Simulation summary

4H-SiC (P63mc), Cl on C's site next to Ti on Si's site, 4H polytype, charge -1, spin 1, on the quasi-cubic site of C and the quasi-cubic site of Si, about Cs symmetry, nucleus: Si with 4 C at 1.81 to 1.91 Å, 3.17 Å from the atom with the most spin, mean of 4 alike by DD-PBE0 on HSE06 geometries (remark: the isotropic part lacks core polarization) → ²⁹Si Fermi contact term -9.42 MHz, axial spin-dipolar term b of the ²⁹Si A-tensor (A∥ = a_iso + 2b) -0.56 MHz
diamond cubic Si, interstitial N neighboring Bi on a lattice site, charge +1, spin 1/2, about Cs symmetry, nucleus: Si with 4 Si at 2.36 Å, 9.56 Å from the atom with the most spin by DD-PBE0 on HSE06 geometries (remark: sensitive to the k-mesh; the isotropic part lacks core polarization) → ²⁹Si Fermi contact term -17.0 MHz, axial spin-dipolar term b of the ²⁹Si A-tensor (A∥ = a_iso + 2b) -2.07 MHz
zinc-blende Si0.5Ge0.5 (F-43m, No. 216), Hg-on-Si substitution, an ordered alloy, charge 0, spin 1, about C3v symmetry, nucleus: Si with 4 Ge at 2.40 Å, 5.97 Å from the atom with the most spin, mean of 6 alike by HSE06 hybrid DFT (remark: the ground state is unsure; the isotropic part lacks core polarization) → ²⁹Si Fermi contact term -3.00 MHz, axial spin-dipolar term b of the ²⁹Si A-tensor (A∥ = a_iso + 2b) -1.24 MHz
beta-Si3N4 (P63/m, No. 176), Hf-on-Si substitution neighboring a C-on-Si substitution, charge +1, spin 1/2, about C1 symmetry, nucleus: Si with 4 N at 1.73 Å, 1.73 Å from the atom with the most spin by HSE06 hybrid DFT (remark: the isotropic part lacks core polarization) → ²⁹Si Fermi contact term 31.0 MHz, axial spin-dipolar term b of the ²⁹Si A-tensor (A∥ = a_iso + 2b) 0.57 MHz
α-quartz SiO2 (P3221, No. 154), Cd-on-Si substitution, charge +2, spin 2, about C2 symmetry, nucleus: Si with 4 O at 1.60 to 1.63 Å, 3.44 Å from the atom with the most spin, mean of 2 alike by DD-PBE0 on HSE06 geometries (remark: a lower, rearranged state exists; the ground state is unsure; the isotropic part lacks core polarization) → ²⁹Si Fermi contact term 0.74 MHz, axial spin-dipolar term b of the ²⁹Si A-tensor (A∥ = a_iso + 2b) -0.14 MHz